DFT results

[MACE-MPA-0 (machine-learned potential)] Ta3NbN4 (Pm): bulk modulus B = 229 GPa